DFT results

Within GGA-PBE, LiOsCa2O6 in Fm-3m, no. 225 (at 12 GPa) is found to have a volume of 10 Å³ per atom.

Ta6NbC7 in Immm (-1% biaxial strain in the (010) plane) was studied in r²SCAN, where its lattice constant a equals 3.122 Å, its lattice constant b equals 4.483 Å, its lattice constant c equals 21.88 Å, its density equals 13.69 g/cm³, its mean distance to the nearest neighbour equals 2.205 Å and its shortest distance from Ta to its first shell of neighbours equals 2.197 Å.

Within GGA-PBEsol, AgAuSn6Bi2 in P2, no. 3 is found to have a formation energy of 0.0 eV per atom.

Within PBE+D3(BJ), WReSe4 in P-6m2, no. 187 is found to have a volume of 19 Å³ per atom.

aluminum monoxycarbide in P-6m2, no. 187 (at 3 GPa) was studied in r²SCAN (remark: without LO-TO splitting), where its highest zone-center phonon equals 796 cm⁻¹.

Pt3CoGeSi3 in Pm, no. 6 was studied in r²SCAN+rVV10, where its density of states within about 0.2 eV of the Fermi level equals 0.278 states/eV per atom.

Within GGA-PBEsol, K2Mg3Ga3 in R3m, no. 160 (shear strain of +3.38% between the [11-20] and [1-100] directions) is found to have a mean distance to the nearest neighbour of 3.031 Å, a shortest distance from Mg to its first shell of neighbours of 3.027 Å and a longest distance from Mg to its first shell of neighbours of 3.680 Å.

Within PET-OMat-S (machine-learned potential), HfNb2MoN4 in P2/m is found to have a shear modulus (Hill average) of 161.4 GPa and a Young's modulus (Hill average) of 408.5 GPa.

Pb2TiRuO6 in I4/m, no. 87 was studied in r²SCAN, where its density of states at the Fermi level equals 0.251 states/eV per atom, its spin polarisation near the Fermi level equals -100 % and its largest spin moment on one atom equals 1.126 μB.

Within r²SCAN, NaZn2Ge2 in I4/mmm, no. 139 is found to have a volume of 19 Å³ per atom.

BaSrAl7Ge in P4mm, no. 99 (+1% equibiaxial strain in (001)) was studied in GGA-PBE, where its computed band gap equals 0.0 eV.

Within r²SCAN, Hf2NbTi2C5 in Imm2, no. 44 (+1% equibiaxial strain in (001)) is found to have a density of states within about 0.2 eV of the Fermi level of 0.197 states/eV per atom, an energy relative to the unstrained cell of 4.174 meV/atom and a mean in-plane stress, positive in tension of 5.859 GPa.

Within PBE0, Sr4GeBr4 in P-43m, no. 215 (at the lattice parameters of Ca4GeBr4) is found to have a computed band gap of 1.5 eV.

Within GGA-PBE, ordered Sr0.5Ca0.5O in R-3m, no. 166 (+2.4% [0001] uniaxial strain) is found to have a volume of 16 Å³ per atom.

AgGaSSe in R3m, no. 160 was studied in r²SCAN+D3(BJ), where its formation energy equals -0.1 eV per atom.

Within rigid-ion Morse (force field), Ca2TiSiO6 in P4/mmm, no. 123 (-0.5% [110] uniaxial strain) is found to have an energy relative to the unstrained cell of 0.238 meV/atom and a uniaxial stress, positive in tension of -1.467 GPa.